First-principles data

Q: What does r2SCAN+SOC give for electrons in the conduction band of Zn₂SiSe₄ in I4̄2m?
A: The maximum S²σ/τ at 300 K for abs(S) ≥ 100 μV/K is 2.1 ×10¹⁰ W/(m K² s) and the maximum S²σ/τ at 600 K for abs(S) ≥ 100 μV/K is 5.8 ×10¹⁰ W/(m K² s).

Task: estimate the r²SCAN result for Zr3Pd4Bi4 in I-42m.
Answer: ordinary refractive index 4.579 and refractive index n_c (E ∥ c) 4.498

Q: What does r²SCAN give for PdSeO3 in Pnma (at 300 K)?
A: The median group velocity of heat-carrying phonons along the direction of lowest thermal conductivity is 1.4 km/s and the median lifetime of heat-carrying phonons along the direction of lowest thermal conductivity is 19 ps.

Task: estimate the r2SCAN+U result for NiGeO2 in P1.
Answer: cell volume per atom 13 Å³ per atom

Task: estimate the r²SCAN result for the Nb-Ru-Pd-Sn compound Nb₂RuPdSn₂ in I4̄2d.
Answer: k²_max (thickness-shear mode) 4.4 %, maximum e_31,f 1.19 C/m² and largest energy harvesting figure of merit e_31,f²/ε 4.4 GPa

Q: What does r²SCAN give for palladium selenide (Pd₄Se) in P4̄2₁c (at 300 K) (remark: metallic, and in good metals electrons carry most of the heat; the lattice part leaves out scattering by electrons, so may be too high)?
A: The κ_e (Wiedemann–Franz, 300 K) is 14 W/m-K, the lattice thermal conductivity κ_L is 1.5 W/m-K, the isotopically pure κ_ph is 1.5 W/m-K, the κ_L at 100 nm grain size is 1.3 W/m-K, the phonon thermal diffusivity is 0.60 mm²/s, the heat capacity at constant volume (C_v) is 2.52 MJ/(m³ K) and the heat-capacity-weighted anharmonic phonon linewidth as a percentage of frequency is 4.4.

Task: estimate the r²SCAN result for the Mn-Fe-Sn compound MnFe₂Sn₃ in Cmmm.
Answer: axial thermal expansivity (1/a)(da/dT) at 300 K 15.9 ×10⁻⁶ K⁻¹, thermal expansion coefficient along the b axis at 300 K 19.5 ×10⁻⁶ K⁻¹ and α_c(300 K) 17.2 ×10⁻⁶ K⁻¹

Q: What does HSE06+SOC give for holes in Ca4MgS5 in Immm?
A: The maximum S²σ/τ at 300 K for abs(S) ≥ 100 μV/K is 7.9 ×10¹⁰ W/(m K² s).

Task: estimate the r²SCAN result for the Hf-Ni-In-Bi compound Hf₂Ni₂InBi in I4̄2d.
Answer: avg. on-site spring constant k of Hf 166 N/m, avg. on-site spring constant k of Ni 147 N/m, avg. on-site spring constant k of In 155 N/m and avg. on-site spring constant k of Bi 182 N/m

Q: What does r²SCAN give for the Hf-Pd-Ga compound HfPdGa in P6̄2c?
A: The temperature coefficient of resistivity at 300 K is 0.34 % per K, the electrical resistivity at 77 K is 46 μΩ·cm, the ρ_wire (8 nm, 300 K, best of three axes) is 100 μΩ·cm, the current-weighted average electron MFP ⟨ℓ⟩ at 300 K is 1.9 nm, the Drude lifetime τ_D at T = 300 K is 6.5 fs and the κ_e (Wiedemann–Franz, 300 K) is 3.4 W/m-K.

Q: What does r²SCAN give for Ag3GeF7 in Cm?
A: The F_vib(50 K) is 44 meV per atom, the F_vib(100 K) is 38 meV per atom, the F_vib(200 K) is 19 meV per atom, the F_vib(298 K) is -10 meV per atom, the F_vib(600 K) is -139 meV per atom and the F_vib(1000 K) is -367 meV per atom.

Q: What does HSE06+SOC give for hole transport in Y₃CuGeSe₇ in P6₃?
A: The absolute Seebeck coefficient S(T = 900 K) at doping level N = 1e+18 cm⁻³ is 650 uV/K, the absolute Seebeck coefficient S(T = 900 K) at doping level N = 1e+19 cm⁻³ is 453 uV/K, the absolute Seebeck coefficient S(T = 900 K) at doping level N = 1e+20 cm⁻³ is 261 uV/K and the absolute Seebeck coefficient S(T = 900 K) at doping level N = 1e+21 cm⁻³ is 97 uV/K.

Task: estimate the r²SCAN result for Sr₂Bi₂O₂Se₃ in C2/m (at 600 K).
Answer: a-axis lattice thermal conductivity 0.52 W/m-K, κ_L along b 1.3 W/m-K and lattice thermal conductivity κ_l in the c direction 0.47 W/m-K

Q: What does r2SCAN and r2SCAN+rVV10 give for Al2SbAs in I-42d?
A: The maximum Pockels coefficient r_max is 1.45 pm/V, the largest EO figure of merit n³r is 41.4 pm/V and the largest n³r divided by the dielectric constant along the field is 3.75 pm/V.

Task: estimate the r2SCAN+SOC result for Cd2TeS in I-42d.
Answer: intrinsic σ/τ along the a axis at 600 K 6.9e-05 ×10¹⁸ per Ω m s, intrinsic σ/τ along the a axis at 900 K 0.0050 ×10¹⁸ per Ω m s, intrinsic c-axis conductivity per unit relaxation time (σ_c/τ) at T = 600 K 7.5e-05 ×10¹⁸ per Ω m s and intrinsic c-axis conductivity per unit relaxation time (σ_c/τ) at T = 900 K 0.0054 ×10¹⁸ per Ω m s

Q: What does r2SCAN+rVV10 give for gadolinium tin iodide (Gd₂SnI₂) in P3̄m1 (at 300 K)?
A: The lattice thermal conductivity κ_L is 3.6 W/m-K, the isotopically pure κ_ph is 3.6 W/m-K, the κ_L at 100 nm grain size is 2.5 W/m-K, the phonon thermal diffusivity is 3.2 mm²/s, the heat capacity at constant volume (C_v) is 1.13 MJ/(m³ K) and the heat-capacity-weighted anharmonic phonon linewidth as a percentage of frequency is 0.78.